scalar-relativistic r2SCAN gives the Hg–Tl pair (neutral atoms, isolated) (lowest electronic state found, spin-unrestricted) a net number of unpaired electrons at 1 Å of 1, a net number of unpaired electrons at 1.1 Å of 1, a net number of unpaired electrons at 1.2 Å of 1, a net number of unpaired electrons at 1.3 Å of 3, a net number of unpaired electrons at 1.4 Å of 3 and a net number of unpaired electrons at 1.5 Å of 3. scalar-relativistic MP2 predicts that the Tc–Au pair (neutral atoms, isolated) (lowest electronic state found, spin-unrestricted) (remark: unlike r2SCAN's) has a net number of unpaired electrons at 1.5 Å of 2 and a net number of unpaired electrons at 1.6 Å of 2. scalar-relativistic r2SCAN gives the Ne–Si pair (neutral atoms, isolated) (lowest electronic state found, spin-unrestricted) a net number of unpaired electrons at 1.4 Å of 2, a net number of unpaired electrons at 1.5 Å of 2, a net number of unpaired electrons at 1.6 Å of 2, a net number of unpaired electrons at 1.8 Å of 2, a net number of unpaired electrons at 2 Å of 2 and a net number of unpaired electrons at 2.2 Å of 2. scalar-relativistic r2SCAN predicts that the C–Ag pair (neutral atoms, isolated) (lowest electronic state found, spin-unrestricted) has a net number of unpaired electrons at 1 Å of 3, a net number of unpaired electrons at 1.1 Å of 3, a net number of unpaired electrons at 1.2 Å of 3, a net number of unpaired electrons at 1.3 Å of 3, a net number of unpaired electrons at 1.4 Å of 3 and a net number of unpaired electrons at 1.5 Å of 3. scalar-relativistic PBE0 gives the K–Tc pair (neutral atoms, isolated) (lowest electronic state found, spin-unrestricted) (remark: unlike r2SCAN's) a net number of unpaired electrons at 1.5 Å of 2, a net number of unpaired electrons at 1.6 Å of 2 and a net number of unpaired electrons at 2 Å of 2. scalar-relativistic PBE0 predicts that the Re–Pt pair (neutral atoms, isolated) (lowest electronic state found, spin-unrestricted) (remark: unlike r2SCAN's) has a net number of unpaired electrons at 1.3 Å of 1. scalar-relativistic r2SCAN gives the Ca–Br pair (neutral atoms, isolated) (lowest electronic state found, spin-unrestricted) a net number of unpaired electrons at 0.6 Å of 1, a net number of unpaired electrons at 0.7 Å of 1, a net number of unpaired electrons at 0.8 Å of 1, a net number of unpaired electrons at 0.9 Å of 1, a net number of unpaired electrons at 1 Å of 3 and a net number of unpaired electrons at 1.1 Å of 3. scalar-relativistic CCSD(T) predicts that the F–Zr pair (neutral atoms, isolated) (lowest electronic state found, spin-unrestricted) (remark: unlike r2SCAN's) has a net number of unpaired electrons at 1.1 Å of 1, a net number of unpaired electrons at 1.2 Å of 1, a net number of unpaired electrons at 1.5 Å of 1 and a net number of unpaired electrons at 1.6 Å of 1. scalar-relativistic Hartree-Fock gives the S–Ru pair (neutral atoms, isolated) (lowest electronic state found, spin-unrestricted) (remark: unlike r2SCAN's) a net number of unpaired electrons at 0.6 Å of 2, a net number of unpaired electrons at 0.7 Å of 2, a net number of unpaired electrons at 1.3 Å of 4, a net number of unpaired electrons at 1.4 Å of 4 and a net number of unpaired electrons at 1.5 Å of 4. scalar-relativistic r2SCAN gives the Fe–Lu pair (neutral atoms, isolated) (lowest electronic state found, spin-unrestricted) a net number of unpaired electrons at 1.3 Å of 1, a net number of unpaired electrons at 1.4 Å of 1, a net number of unpaired electrons at 1.5 Å of 1 and a net number of unpaired electrons at 1.6 Å of 1. scalar-relativistic r2SCAN gives an isolated pair of neutral B and Ne atoms (lowest electronic state found, spin-unrestricted) a net number of unpaired electrons at 0.05 Å of 3, a net number of unpaired electrons at 0.07 Å of 1, a net number of unpaired electrons at 0.1 Å of 1, a net number of unpaired electrons at 0.125 Å of 1, a net number of unpaired electrons at 0.15 Å of 3 and a net number of unpaired electrons at 0.2 Å of 3. scalar-relativistic ωB97M-V gives the As–Lu pair (neutral atoms, isolated) (lowest electronic state found, spin-unrestricted) (remark: unlike r2SCAN's) a net number of unpaired electrons at 1.2 Å of 0.00. scalar-relativistic MP2 predicts that the Cr–Sb pair (neutral atoms, isolated) (lowest electronic state found, spin-unrestricted) (remark: unlike r2SCAN's) has a net number of unpaired electrons at 1.2 Å of 1. scalar-relativistic MP2 predicts that the Ca–Y pair (neutral atoms, isolated) (lowest electronic state found, spin-unrestricted) (remark: less sure, as one determinant describes the pair poorly; unlike r2SCAN's) has a net number of unpaired electrons at 2.2 Å of 1 and a net number of unpaired electrons at 2.4 Å of 1. scalar-relativistic r2SCAN gives the Pd–Pt pair (neutral atoms, isolated) (lowest electronic state found, spin-unrestricted) a net number of unpaired electrons at 0.4 Å of 4, a net number of unpaired electrons at 0.8 Å of 2, a net number of unpaired electrons at 0.9 Å of 2, a net number of unpaired electrons at 1 Å of 2, a net number of unpaired electrons at 1.1 Å of 2 and a net number of unpaired electrons at 1.2 Å of 4. scalar-relativistic ωB97M-V predicts that the Ru–Sb pair (neutral atoms, isolated) (lowest electronic state found, spin-unrestricted) (remark: unlike r2SCAN's) has a net number of unpaired electrons at 0.6 Å of 1.